DFT results

| compound | case | functional | remark | result |
|---|---|---|---|---|
| splitting of the silicon model compound Si(SiH3)2(OH)-SiH3 at the Si-Si bond by the F⁻ anion in water | 6 added explicit waters, c(etchant) = 1 mol/L, along the associative path | ωB97M-V/SMD//B3LYP-D4 | this method missed its lab check; in ωB97M-V/SMD it lies below a neighboring minimum, so is no barrier from that side | Gibbs energy of the third transition state relative to the separated reactants (H transfer, 25 °C) 49.0 kJ/mol |
| HF attack on a Si(OH)3-GeH3 cluster representing SiGe with Si–Ge bond rupture in aqueous medium | 3 added explicit waters, c(etchant) = 1 mol/L, along the associative path | ωB97M-V/SMD//B3LYP-D4 | this method missed its lab check; in ωB97M-V/SMD it lies below a neighboring minimum, so is no barrier from that side | Gibbs energy of the third transition state relative to the separated reactants (H transfer, 25 °C) 27.2 kJ/mol |
| the aqueous cleavage of the In-As bond of InCl2(H2O)-AsH2 (a cluster model of InAs) by HF | 3 further explicit waters, etchant at 1 mol/L, a path on which the metal first binds the new group | PBE0-D3(BJ)/SMD//B3LYP-D4 | this method missed its lab check; the vibrations don't confirm a saddle; includes the metal's uptake of water; the metal may hold too few waters | Gibbs energy of the third transition state relative to the separated reactants (In-As breaks, 25 °C) 55.1 kJ/mol |
| Si–N bond cleavage by aqueous HF2⁻ in the silicon nitride cluster model SiH(OH)2-NHSiH3 | 3 added explicit waters, c(etchant) = 1 mol/L, along the associative path | ωB97M-V/SMD//B3LYP-D4 | this method missed its lab check; in ωB97M-V/SMD it lies below a neighboring minimum, so is no barrier from that side | Gibbs energy of the third transition state relative to the separated reactants (Si-N breaks, 25 °C) -17.4 kJ/mol |
| HF attack on a SiF3-OSi(OH)F2 cluster representing SiO2 with Si–O bond rupture in aqueous medium | 3 added explicit waters, c(etchant) = 1 mol/L, along the associative path | LC-ωPBE-D3(BJ)/SMD//B3LYP-D4 | this method missed its lab check; in ωB97M-V/SMD it lies below a neighboring minimum, so is no barrier from that side | Gibbs energy of the third transition state relative to the separated reactants (H transfer, 25 °C) -4.5 kJ/mol |
| aqueous cleavage of the Si-Si bond of SiH(OSiH3)2-SiH3 (a cluster model of silicon's native oxide) by water | associative reaction in pure water with 3 more waters included explicitly | r2SCAN-D4/SMD//B3LYP-D4 | this method missed its lab check; in ωB97M-V/SMD it lies below a neighboring minimum, so is no barrier from that side | Gibbs energy of the third transition state relative to the separated reactants (2 H transfers, 25 °C) 47.1 kJ/mol |
| aqueous cleavage of the In-O bond of In(OH)2(H2O)-OZn(OH)(H2O)2 (a cluster model of an oxide of In, Ga, Zn or Sn, such as IGZO or ITO) by HF with H3O⁺ | 1 M pre-complexed etchant, +3 explicit H2O, new metal-ligand bond forms first | LC-ωPBE-D3(BJ)/SMD//B3LYP-D4 | this method missed its lab check; in ωB97M-V/SMD it lies below a neighboring minimum, so is no barrier from that side; includes the metal's uptake of water; the metal may hold too few waters; forms with a further bridge, which can be much lower, were left out | Gibbs energy of the third transition state relative to the separated reactants (In-O breaks, 25 °C) -65.3 kJ/mol |
| the aqueous cleavage of the Si-N bond of Si(NH2)2F-NHSiH3 (a cluster model of silicon nitride) by H2O2 (keeping its O-O bond) | 3 further explicit waters, etchant at 1 mol/L, associative path | PBE0-D3(BJ)/SMD//B3LYP-D4 | this method missed its lab check; in ωB97M-V/SMD it lies below a neighboring minimum, so is no barrier from that side | Gibbs energy of the third transition state relative to the separated reactants (2 H transfers, 25 °C) 32.9 kJ/mol; Gibbs energy of the fourth transition state relative to the separated reactants (H transfer, 25 °C) -19.4 kJ/mol; Gibbs energy of the sixth transition state relative to the separated reactants (H transfer, 25 °C) -15.8 kJ/mol |
| aqueous reaction Si(NH2)F2-N(SiH3)2 + F⁻ (Si–N cleavage, SiN_x cluster model) | 3 added explicit waters, c(etchant) = 1 mol/L, along the associative path | ωB97M-V/C-PCM//B3LYP-D4 | this method missed its lab check; in ωB97M-V/SMD it lies below a neighboring minimum, so is no barrier from that side | Gibbs energy of the third transition state relative to the separated reactants (H transfer, 25 °C) 15.4 kJ/mol |